When a neutral zirconium antisite on the hafnium site (ZrHf) (5-fold site) in a sheet of Hf4ZrS8Te2 (30-site supercell, all Δμ = 0 relative to the elemental phases) is calculated with DFT-PBEsol, the formation enthalpy is -0.02 eV.

We ran DFT-HSE06 on a neutral cadmium vacancy defect (VCd) (site 2 of 5) in Cd7HgS7Se (space group Cm) (32-site supercell, all Δμ = 0 relative to the elemental phases) (remark: doubtful: it includes the strain energy of another functional's geometry) and found that its formation enthalpy is 5.00 eV.

When a neutral potassium vacancy defect (VK) (site 1 of 2) in potassium zirconium niobium oxide (K3ZrNb2O9) (space group P-3m1) (30-site supercell, all Δμ = 0 relative to the elemental phases) is calculated with r2SCAN+D3(BJ)+SOC, the formation enthalpy is 5.51 eV.

When the (100) intermetallic CoAu3Cu2Sn6 surface (space group C2/m) (13.0 Å thick film) is calculated with PET-OMat-S (machine-learned potential), the surface energy γ is 0.73 J/m2.

When the (100) surface of Ga3Al2P5 (space group Imm2) (5.8 Å film) is calculated with HISS, the electron affinity χ is 4.89 eV.

When the neutral zirconium self-interstitial (Zr_{i}) in dizirconium carbide (Zr2C) (space group P-3m1) (C-rich case, periodic cell with 27 atoms) is calculated with DFT-PBEsol, the formation enthalpy is 5.87 eV.

We ran DFT-r2SCAN on the (110) intermetallic Ru4CuAl5 surface (space group P4/m) (9.3 Å thick film) and found that its density of states within about 0.2 eV of the Fermi energy is 0.581 states/eV per atom.

We ran DFT-HSE06 on Ge6SSe3Te2 (space group P1) and found that its calculated widest DOS gap near the Fermi level EF is 0.751 eV and its calculated ε(lowest unoccupied) − ε(highest occupied) is 0.751 eV.

When AgCdHgBSe4 (space group I-4) is calculated with DFT-PBEsol, the C44 is 24.46 GPa, the maximum phonon frequency at Γ (simulation cell) is 550.5 cm⁻¹, the mixing enthalpy with respect to I-4 AgHg2BSe4 and I-4 AgCd2BSe4 is -2.181 meV/atom, the ν (Hill average) is 0.362, the longitudinal sound speed in the polycrystalline material is 3.676 km s⁻¹ and the vt (polycrystal) is 1.707 km s⁻¹.

We ran MVS on plutonium(III) iodide (PuI3) (space group Cmcm) and found that its magnetic moment per atom is 1.25 μB per atom.

We ran r2SCAN+SOC on a neutral germanium antisite on the tantalum site (Ge_{Ta}) in tantalum vanadium germanide (Ta4VGe3) (space group C2/c) (32-site supercell, all Δμ = 0 relative to the elemental phases) (remark: doubtful: it includes the strain energy of another functional's geometry) and found that its formation enthalpy is 2.15 eV.

When a neutral Ga-on-As antisite (site 3 of 6) in In6GaPAs6 (space group P1) (42-atom cell) is calculated with DFT (LDA), the calculated ε(lowest unoccupied) − ε(highest occupied) is 0.000 eV.

We ran DFT-HSE06 on the (010) surface of nickel aluminum phosphide (Ni2AlP) (space group P21/c) (5.4 Å thick film) and found that its work function is 4.93 eV.

We ran DFT-r2SCAN on the (10-11) intermetallic Pt2CuIn4 surface (space group R-3m) (7.4 Å thick film) and found that its work function is 4.15 eV.

We ran DFT-PBEsol on Sr2LaF8 (space group Immm) and found that its Debye temperature (elastic) is 362.4 K.

When a 2D sheet of InSeF (space group C2/m) (2 monolayers) is calculated with BEEF-vdW, the calculated Eg is 1.68 eV.

When zirconium tantalum carbide (ZrTaC) (space group P2/m) is calculated with DFT-r2SCAN, the atomic volume is 15.5 Å³ per atom.

We ran r2SCAN+D3(BJ)-ATM on a substitutional sulfur impurity at the oxygen site (SO) (next to 1 Te) in Bi6TeO12 (space group R-3) (1-in-24 replacement) and found that its energy of substitution is 2.49 eV.

We ran WC on the (001) intermetallic Fe4Zn3 surface (space group I4/mmm) (10.0 Å thick film) and found that its work function is 3.13 eV.

When the (001) surface of Ti4VN4 (space group I4/m) (8.4 Å film) is calculated with vdW-DF-C09, the density of states within about 0.2 eV of the Fermi energy is 0.500 states/eV per atom.

We ran rVV10 on titanium(IV) telluride (TiTe2) (space group P63mc) and found that its density of states within about 0.2 eV of the Fermi energy is 0.533 states/eV per atom.

We ran DFT-r2SCAN on a neutral hafnium antisite on the cobalt site (HfCo) in intermetallic ScHfCo2 (space group P4/mmm) (32-site supercell) and found that its density of states within about 0.4 eV of the Fermi energy is 0.454 states/eV per atom, its spin polarization near the Fermi level is 49.48 %, its total spin moment ms of the cell is 10.18 Bohr magnetons and its max. atomic spin moment ms is 1.233 Bohr magnetons.

When a substitutional chlorine impurity at the tellurium site (ClTe) in a sheet of Si2Te (1-in-8 replacement) is calculated with DFT-r2SCAN (remark: doubtful), the work function is 4.10 eV.

When a neutral magnesium antisite on the gallium site (MgGa) in intermetallic MgAu8Ga2 (space group P-1) (33-site supercell, all Δμ = 0 relative to the elemental phases) is calculated with DFT-r2SCAN, the formation enthalpy is -1.13 eV.

We ran HISS on a substitutional bismuth impurity at the tellurium site (BiTe) (site 2 of 2) in calcium aluminum telluride (CaAl2Te4) (space group Cccm) (1-in-16 replacement) (remark: doubtful) and found that its calculated widest DOS gap near the Fermi level EF is 0.960 eV.

When yttrium lutetium tungsten nitride (YLuW2N6) (space group C2/c) is calculated with SevenNet-l3i5 (machine-learned potential), the atomic volume is 15.7 Å³ per atom.

When a neutral gold vacancy defect (VAu) (next to 4 Ag and 8 Au) in intermetallic Au2Ag (space group I41/amd) (24-site supercell) is calculated with DFT-HSE06, the density of states within about 0.4 eV of the Fermi energy is 0.261 states/eV per atom.

We ran DFT-PBEsol on Co2AgSn4 (space group C2/m) and found that its density of states within about 0.4 eV of the Fermi energy is 0.606 states/eV per atom.

When the (100) surface of Cu2GeS2Te (space group Imm2) (3.9 Å film) is calculated with DFT (LDA) (remark: doubtful: it includes the strain energy of another functional's geometry), the surface energy γ is 0.58 J/m2.

When W2SnTe2S2Se2 (space group P1) is calculated with rev-vdW-DF2, the ΔEf is -0.28 eV per atom.

We ran DFT-r2SCAN on a neutral As vacancy in ThCdNAs (space group R-3m) (32-atom cell) and found that its average outward displacement of the defect's nearest neighbors is -0.175 Å and its max. displacement of host atoms is 0.463 Å.

We ran DFT-HSE06 on a neutral magnesium vacancy defect (VMg) in intermetallic Mg3Sc3Rh2 (space group P-62m) (24-site supercell, all Δμ = 0 relative to the elemental phases) (remark: doubtful: it includes the strain energy of another functional's geometry) and found that its formation enthalpy is 1.02 eV.